Simulation summary

| compound | system | theory | Wiberg bond order from Pt to the ligand's ring N | lowest Wiberg bond order from Pt to water | highest Wiberg bond order from Pt to water |
|---|---|---|---|---|---|
| [Pt(C$_{6}$H$_{5}$N$_{3}$)(H$_{2}$O)$_{3}$]²⁺(aq) | square planar, singlet, ligand bound by 1 ring N, protonated at ring N; ligand, in any protonation state: benzotriazole | ωB97M-V/SMD//B3LYP-D4 with no outer waters | 0.52 | 0.31 | 0.38 |